Computed values

clean Cu2O(111), surface O atom (bonded to 2 Cu, and to C of the adsorbate; 0.1 Å above the adsorbate-free surface's top heavy atom) beside intact adsorbed Mo(CO)6, adsorption density 0.81 nm⁻² by r²SCAN ΔSCF on r²SCAN+rVV10 geometries (remark: its lab check passed, but had no case like this; another termination may be more stable; the surface is metastable, as it has a lower form; partly dissociated, with a bond stretched by over 18%; includes a rearrangement of the slab; a bond of the surface opens; less sure, as electrons probably drifted into a level that the hole pulls down) → core-level O 1s binding energy (from the vacuum level of the adsorbate-free surface, calibrated to one measured line) 536.92 eV, core-level O 1s binding-energy shift (relative to the substrate's own line) 1.19 eV, final-state (screening) part of the O 1s shift (relative to the substrate's own line) 0.70 eV
an extra F atom in amorphous Ta50N32O18, mean over cells, most stable site half filled in equilibrium with ideal F2 gas by PBEsol on rescaled r²SCAN geometries (remark: not checked against measurements; a site's energy may be too low, if the glass itself settled; a cell of the glass isn't fully settled; a most stable site has a host atom moved to another place, and a lower one may have been missed; a learned potential made the glass) → log10 of the gas pressure in bar (25 °C) -133.2, log10 of the gas pressure in bar (100 °C) -104.7, log10 of the gas pressure in bar (400 °C) -54.3
bare (10-10)-oriented ruthenium surface, ordered monolayer of the carboxylic acid C13H26O2 (R-COOH → RCOO* + ½ H2, R = dodecyl), areal density 4.36 nm⁻², 1-molecule supercell by optB88-vdW on rev-vdW-DF2 geometries (remark: not checked against measurements; noisy by about 0.05 eV) → work function of the uncoated surface 5.05 eV
CH2* → CH* + H* on Al/Ru-terminated RuAl(110) by RPBE//rev-vdW-DF2 → activation barrier from the adsorbed reactant 0.24 eV
monoclinic ZrO2, defect pair of a Nb-on-Zr substitution and a F interstitial defect, charge +1, spin 1/2, about C1 symmetry, nucleus: Zr with 7 O at 2.07 to 2.26 Å, 2.2 Å from the atom with the most spin by HSE06 hybrid DFT (remark: a lower, rearranged state exists) → quadrupole coupling eQVzz/h of ⁹¹Zr -34.8 MHz, field-gradient asymmetry η 0.33, net spin on the atom (in its Voronoi cell) -0.016 electrons, net s spin on the atom (in its PAW sphere) -0.003 electrons, net p spin on the atom (in its PAW sphere) -0.001 electrons, net d spin on the atom (in its PAW sphere) -0.012 electrons
amorphous ternary oxide containing gallium and zinc in a mole ratio of 2 to 1, O atom (bonded to 1 Ga and 2 Zn at 1.84 to 1.99 Å), sample 5, generated by quenching, no defect introduced by r2SCAN meta-GGA (remark: such values missed their lab check; a learned potential made the glass) → quadrupole coupling C_Q of ¹⁷O 5.40 MHz, field-gradient asymmetry η 0.42
corundum (Al2O3), Pt-on-Al substitution, most stable configuration of each charge state by DD-r²SCAN (remark: the supercell may bias an open shell's anisotropy; not checked against measurements) → lowest principal value of the elastic dipole (positive if it expands the crystal) (charge 0) 11.9 eV, middle principal value of the elastic dipole (positive if it expands the crystal) (charge 0) 13.3 eV, highest principal value of the elastic dipole (positive if it expands the crystal) (charge 0) 21.1 eV
NiCl2/Si3H8 thermal ALD of NiSi2 (NiCl2 dosed first) on Si-terminated NiSi2(111), doses: 10 Pa for 2 s then 100 Pa for 10 s, with 5 s purges by a mean-field microkinetic model on RPBE//rev-vdW-DF2 (worse than guessing on published processes) (remark: this model missed its lab check; growth may be false or begin too cold, as the functionals may put it too far downhill; growth from the precursor alone may be false; some by-products' volatility is assumed; saturation is unsure, as dense layers rebuild the surface; no growth of NiSi2) → net Ni growth per cycle (200 °C) 0.00 atoms/nm², net Si growth per cycle (200 °C) 0.00 atoms/nm²
amorphous In-Ga-Zn oxide (In:Ga:Zn = 1:2:1), O atom (bonded to 2 In and 1 Zn; 3.14 Å from the defect) at interstitial H (charge -1; as H on metal; nearest metals Zn at 1.7 Å, Ga at 1.9 Å, Zn at 2.4 Å, Ga at 2.5 Å and In at 3.4 Å) by r2SCAN meta-GGA (remark: not checked against measurements; a learned potential made the glass; usually not the lowest form at this charge; without the cell's charged background, about 0.2 eV higher per unit of positive charge; with the core hole its sign may differ) → initial-state O 1s binding-energy shift (relative to its element's mean in the defect-free film) -0.57 eV, initial-state O 1s binding-energy shift (relative to the same atom without the defect) 0.02 eV
ε-TaN(10-11), N termination, with F in a subsurface interstitial site, weakest-bound of 8 F_ads per cell (9.5 nm⁻²) taken to its lowest-energy site with depth between 2.15 and 4.3 Å, the rest remaining F_ads by rev-vdW-DF2 → height of F above the clean surface's top atoms -5.11 Å, distance from F to the nearest Ta 2.08 Å, distance from F to the nearest N 2.34 Å, distance from F to the nearest other F of the layer 5.81 Å, Bader charge of F -0.76 e
β-Si3N4(0001), bare and reconstructed, one impact of a neutral 5 eV Cl atom, normal incidence, aim offset 0.1 Å from the highest Si atom, miss distances 0.10 Å from Si 0.6 Å under the top and 1.66 Å from N at the top, slab 0 K, depth below the host's highest atom, negative above by r²SCAN molecular dynamics (remark: one trajectory, not a mean) → gain in potential energy (at 119 fs) 1.46 eV, gain in potential energy (at 161.2 fs) 1.17 eV, gain in potential energy (at 203.3 fs) 0.72 eV, gain in potential energy (at 245.4 fs) 0.05 eV
MgF2 (110), reaction Mg(SCH3)* + F* → Mg vacancy + MgF(SCH3)(g) at a top Mg atom (originally bonded to 5 F), surface unit cell of 1.58 nm² by r²SCAN+rVV10 (remark: not checked against measurements) → desorption energy of the etch product 5.60 eV
thermal ALD of ZrAl3 on Al-terminated D023-ZrAl3(110) from Zr(CH3O)(MeCp)2(CH3), then Al(CH3)3, doses: 10 Pa for 2 s then 100 Pa for 10 s, with 5 s purges by a mean-field microkinetic model on rev-vdW-DF2 (worse than guessing on published processes) (remark: this model missed its lab check; the model has no sink for the precursor's carbon, so any that stays limits growth; the cycles deposit an excess of the co-reactant's metal, with solid C favoured; the co-reactant alone keeps depositing its own metal) → net Al growth per cycle (400 °C) 3.7 atoms/nm², net Zr growth per cycle (400 °C) 0.00 atoms/nm²
tetragonal AlGaSb2 in P-4m2, Ir-on-Al substitution, ordered alloy by DD-RSH-CAM (remark: spin-orbit coupling matters here, and is left out; less sure for a partly filled d or f shell; a charge may not be stable) → transition level above valence band (-1/-2) 1.05 eV, transition level below conduction band (-1/-2) 0.12 eV
amorphous Ta2O5 with 4.7 OH per nm², surface O atom (bonded to H and Ta, and to Hf of the adsorbate; 1.9 Å below the adsorbate-free surface's top heavy atom) beside intact adsorbed HfCl4, coverage 0.79 per nm² by r²SCAN+rVV10 (remark: one small patch, and a learned potential made the glass; the surface is metastable, as it has a lower form) → bond length O-H 0.96 Å, bond length O-Ta 2.12 Å, bond length O-Hf (to the adsorbate) 2.13 Å
non-crystalline In–Ga–Zn oxide with [In]:[Ga]:[Zn] = 2:3:1, O atom (bonded to 3 In and 1 Zn; 2.74 Å from the defect) at an O vacancy (charge +2; the missing O was bonded to 3 In and 1 Ga; nearest metals In at 2.4 Å, In at 2.4 Å, In at 2.5 Å, Ga at 2.6 Å and Ga at 2.6 Å) by HSE06 on r²SCAN geometries (remark: such values missed their lab check; a learned potential made the glass; includes a lasting rearrangement of the glass; the sign means little, as η is near 1) → quadrupole coupling C_Q of ¹⁷O -2.73 MHz
a-SiO2 with surface Si–CH3 groups (4.1 nm⁻²), one impact of a neutral 15 eV Ar atom, incident along the normal, aimed at a point 0.1 Å from the highest Si atom, on a line that passes 1.28 Å from H 1.7 Å above the top and 1.40 Å from C 0.8 Å above the top, slab at 0 K, at the moment of the greatest force on the projectile by r²SCAN+rVV10 on r²SCAN geometries (remark: not checked against measurements; one trajectory, not a mean; a learned potential made the glass) → potential energy (relative to the slab at rest and the projectile far away) 8.16 eV
hydroxylated monoclinic HfO2(-111) slab carrying 2.3 bridging and 2.3 terminal OH groups per square nanometer, band of the Hf-O stretch of OH bonded to two Hf (mixed with the bend of OH bonded to two Hf; antisymmetric Hf-O stretch of O bonded to four Hf; the higher in wavenumber of 2 such; one mode per cell) at the reacting site after the step O-HfCl3* + H2O → O-HfCl2(OH)* + HCl (earlier: HfCl4 binds at O-H and loses Cl as HCl), 1.3 nm² supercell by DFT (PBEsol) (remark: not checked against measurements; the product may have lower forms; rough, from few k-points) → infrared intensity (per cell, summed over both in-plane directions) 16 km/mol
ZrSSe/PtSe2 van der Waals bilayer midway between AbC AcB and AbC BaC stacking, upper ZrSSe layer with Se facing PtSe2, S facing vacuum and Zr in between, registry given bottom first, anions in caps, strained to a shared lattice constant a by rev-vdW-DF2 (remark: not checked against measurements; sensitive to the choice of valence shells) → energy relative to AbC AcB stacking 8.74 meV per unit cell, interlayer spacing between the facing atomic planes 3.110 Å
amorphous ternary oxide containing indium and gallium in a mole ratio of 1 to 1, O atom (neighbours Ga at 1.83 Å (which has 4 O), Ga at 1.86 Å (5 O), Ga at 2.05 Å (5 O); H at 2.28 Å; 2.28 Å from the defect) at interstitial H (charge -1; as H on metal; nearest metals Ga at 1.5 Å, Ga at 1.7 Å, Ga at 2.9 Å, In at 3.0 Å and In at 3.3 Å) by HSE06 ΔSCF on r²SCAN geometries (remark: not checked against measurements; a learned potential made the glass; usually not the lowest form at this charge; without the cell's charged background, about 0.2 eV higher per unit of positive charge) → core-level O 1s binding-energy shift (relative to its element's mean in the defect-free film) 0.02 eV
a-HfO2/a-Al2O3 stack, interstitial H (charge -1; 3.5 Å into the amorphous HfO2 from the interface; nearest its centre are H at 0.0 Å, Hf at 1.9 Å and Hf at 2.0 Å) in a stack by PBEsol on HSE06 geometries (remark: atoms' shifts narrowly missed their lab check; one small model of the interface; includes a wider rearrangement of the stack) → initial-state O 1s binding-energy shift caused by the defect (one atom 3.6 Å from the defect's centre, the lower in value of 2 sorts there) -0.24 eV, initial-state O 1s binding-energy shift caused by the defect (one atom 3.6 Å from the defect's centre, the higher in value of 2 sorts there) -0.18 eV, initial-state O 1s binding-energy shift caused by the defect (one atom 3.7 Å from the defect's centre) -0.35 eV, initial-state Hf 4f binding-energy shift caused by the defect (one atom 3.8 Å from the defect's centre) -0.18 eV
wurtzite AlN in P63mc, Ge on Al's site next to interstitial H, charge +1, spin 1/2, about Cs symmetry, nucleus: Al with 4 N at 1.87 to 1.92 Å, 4.04 Å from the atom with the most spin, mean of 2 alike by r²SCAN on HSE06 geometries (remark: this charge is never the stable one) → quadrupole coupling eQVzz/h of ²⁷Al 3.73 MHz, net spin on the atom (in its Voronoi cell) 0.008 electrons
interstitially incorporated Sr in amorphous Si2N2O, charge +2, Fermi level at the gap centre, ⟨lowest-energy site⟩ averaged over the simulation cells by DD-PBE0 on r²SCAN geometries (remark: not checked against measurements; a learned potential made the glass; the guest binds to a flaw of the glass in some cells) → solution energy (against a free Sr atom) -3.51 eV
tetragonal Al3Nb in I4/mmm, Fe in solid solution, chemical potentials bounded by the elemental phases or spontaneous vacancy formation, competing compounds not considered by RPBE on r²SCAN geometries (remark: the same calculation in r2SCAN missed its lab check) → equilibrium activation energy of diffusion by Al vacancies, from its most stable site (Nb-rich) 2.61 eV, equilibrium activation energy of diffusion by Al vacancies, from its most stable site (Al-rich) 4.62 eV
a-Ti72Al18N10, quenched from the melt by DFT (PBEsol) (remark: one sample is partly crystalline; a learned potential made the glass) → density 4.41 g/cm³
tetragonal Al3Ta in I4/mmm, D0₂₂, (001)[110] shear, other stress components relaxed by r2SCAN meta-GGA (remark: not checked against measurements; in r2SCAN an instability sets in before the peak) → engineering shear strain at the peak stress 24.5 %
clean InAs(001)-β2(2×4), reaction Ga(C2H5)3(g) → Ga(C2H5)2* + C2H5* (dissociative adsorption; Ga(C2H5)2 goes to the As atom and C2H5 to the In atom) at a threefold atom at the trench's edge and the dimer atom that it bears (bare In and bare As), 2.96 nm² cell by HSE06-D3(BJ)//r²SCAN+rVV10 (remark: r2SCAN+rVV10 missed its lab check on barriers) → activation barrier (from the adsorbed state) 0.00 eV, transition-state energy (relative to the separated reactants) -1.20 eV, reverse barrier 0.46 eV, overall barrier (largest rise from any state to a later one) 0.00 eV
clean MgO(100) surface, ordered monolayer of the phosphonic acid C4H11O3P (R-PO(OH)2 → RPO3H* + H*, R = butyl, H* on a surface anion) by r²SCAN+rVV10 on rev-vdW-DF2 geometries (remark: this kind of calculation missed its lab check; at one density or more, protons moved, so the layer isn't quite the equation's product; at one density or more, the molecules pull a cation off the surface, and may etch it) → packing density with the lowest energy per molecule (out of 3.25, 3.79 and 4.55) 4.55 molecules/nm²
Si-centred dangling bond with mixed Si₂Ge back-bonding in HfO2/SiO2/Si0.75Ge0.25(001) strained to Si, 0.4 Å into the Si0.75Ge0.25 from interface 1, the upper (001) face of Si0.75Ge0.25 against SiO2, total charge 0, reaction: Si-H + H2O → Si-OH + H2 by r2SCAN meta-GGA (remark: one path at one site in one model; more than one step, with one saddle converged; not checked against measurements) → energy of the transition state relative to the neutral passivated site alone and H2O in the gas 1.31 eV
Si(100)-(2×1), with one F on each dimer atom, C atom (in C2H5O; bonded to 3 H and C) of reacted Si(OEt)4 (split into C6H15FO3Si (with F from the slab, with no bond to the surface) and C2H5O (on Si)), coverage 0.85 per nm² by PBEsol ΔSCF on r²SCAN+rVV10 geometries (remark: not checked against measurements; other products may be lower) → core-level C 1s binding-energy shift (relative to C bonded to 3 H and C in gaseous Si(OEt)4) -0.41 eV
As-vacancy defect near the interface of pseudomorphically strained In0.5Ga0.5P on GaAs(001), 2.1 Å from interface 1 on the GaAs side, site with 4 Ga neighbors by r2SCAN meta-GGA (remark: one site in one model; a metastable level in HSE06; the defect moves or rebonds away from this site; includes a wider rearrangement of the stack; not converged with the cell's size; the same calculation in HSE06 missed its lab check) → transition level above valence band of GaAs (-2/-3) 0.56 eV
amorphous ternary oxide containing gallium and zinc in a mole ratio of 5 to 1, O atom (neighbours Ga at 1.81 Å (which has 4 O), Ga at 1.93 Å (5 O), Ga at 1.95 Å (5 O)), sample 2, generated by quenching, no defect introduced, smeared by 1 eV, energy axis anchored to the peak position measured for ZnO by r²SCAN with half a core hole (remark: not checked against measurements; a learned potential made the glass) → peak cross-section of the O K-edge absorption (1st of 4 peaks) 1.21 Mb, peak cross-section of the O K-edge absorption (2nd of 4 peaks) 1.13 Mb, peak cross-section of the O K-edge absorption (3rd of 4 peaks) 0.85 Mb, peak cross-section of the O K-edge absorption (4th of 4 peaks) 0.50 Mb